Simulation summary

1. ordered Ga0.2Sc0.8N in R-3m, #166: DFT (PBE) C13 88.40 GPa, C33 413.7 GPa, C44 102.6 GPa, polycrystalline Poisson's ratio ν (Hill average) 0.249, speed of sound (longitudinal, polycrystalline) 8.682 km s⁻¹, speed of sound (shear waves, polycrystal) 5.018 km s⁻¹
2. Ni-Ru compound NiRu in P4/mmm, #123, on the lattice of NiFe: DFT (PBEsol) C13 371.0 GPa, C33 564.9 GPa, C44 273.5 GPa, maximum atom-resolved spin moment 0.000 μB, polycrystalline Poisson's ratio ν (Hill average) 0.319, speed of sound (longitudinal, polycrystalline) 7.542 km s⁻¹
3. HfSi5N8 in R-3m: DFT (PBEsol) C13 118.0 GPa, C33 527.1 GPa, C44 178.9 GPa, polycrystalline Poisson's ratio ν (Hill average) 0.212, speed of sound (longitudinal, polycrystalline) 9.652 km s⁻¹, speed of sound (shear waves, polycrystal) 5.837 km s⁻¹
4. β-InSe in P6_3/mmc, #194: r²SCAN+rVV10+SOC C13 11.83 GPa, C33 34.53 GPa, C44 8.86 GPa, polycrystalline Poisson's ratio ν (Hill average) 0.271
5. dhcp Al in P6_3/mmc, #194, started as P63/mmc: DFT (PBE) C13 54.34 GPa, C33 113.5 GPa, C44 26.96 GPa, polycrystalline Poisson's ratio ν (Hill average) 0.322, speed of sound (longitudinal, polycrystalline) 6.582 km s⁻¹, speed of sound (shear waves, polycrystal) 3.375 km s⁻¹ [observed: Al (Fm-3m): Poisson's ratio = 0.34 (pure, soft), transverse speed of sound = 3.111 km/s (298 K, quasi-isotropic); Al (phase not stated): longitudinal speed of sound = 6.42 km/s (bulk (plate) velocity)]
6. Sn3S4Se2 in P-3m1: PBE+D3(BJ) C13 14.64 GPa, C33 29.87 GPa, C44 11.07 GPa, polycrystalline Poisson's ratio ν (Hill average) 0.241
7. niobium sulfide NbS2 in P-3m1, #164: DFT-LDA C13 15.40 GPa, C33 70.73 GPa, C44 27.75 GPa, polycrystalline Poisson's ratio ν (Hill average) 0.191
8. In3GaSe3S in P3m1, #156: DFT-LDA C13 12.94 GPa, C33 37.40 GPa, C44 8.37 GPa, polycrystalline Poisson's ratio ν (Hill average) 0.277
9. MgGeAs2 in I-42d, on the lattice of MgSiAs2: DFT (PBEsol) C13 62.54 GPa, C33 70.42 GPa, C44 36.85 GPa, polycrystalline Poisson's ratio ν (Hill average) 0.353, speed of sound (longitudinal, polycrystalline) 4.771 km s⁻¹, speed of sound (shear waves, polycrystal) 2.271 km s⁻¹
10. gold zinc oxide Au2ZnO4 in I4_1/amd, #141: DFT (PBEsol) C13 57.07 GPa, C33 51.64 GPa, C44 14.50 GPa, polycrystalline Poisson's ratio ν (Hill average) 0.351, speed of sound (longitudinal, polycrystalline) 3.609 km s⁻¹, speed of sound (shear waves, polycrystal) 1.731 km s⁻¹
11. yttrium scandium nitride YSc2N3 in P-3m1, #164: r2SCAN meta-GGA C13 90.72 GPa, C33 407.6 GPa, C44 145.3 GPa, polycrystalline Poisson's ratio ν (Hill average) 0.198, speed of sound (longitudinal, polycrystalline) 8.930 km s⁻¹, speed of sound (shear waves, polycrystal) 5.482 km s⁻¹
12. gallium nitride GaN in P6_3/mmc, #194: rev-vdW-DF2 C13 0.10 GPa, C33 18.36 GPa, C44 -2.41 GPa